* gallium arsenide (GaAs), N–vacancy complex (N_As–V_Ga), charge -2, spin 1/2, about C1 symmetry, nucleus: As with 3 Ga at 2.43 to 2.47 Å, 3.52 Å from the atom with the most spin: hybrid DFT (HSE06) (remark: the isotropic part lacks core polarization; in a test radical the isotropic part was over 25% off the all-electron value) ⁷⁵As isotropic hfcc 389 MHz, axial hyperfine interaction parameter b for ⁷⁵As (where A∥ = a + 2b) 77.1 MHz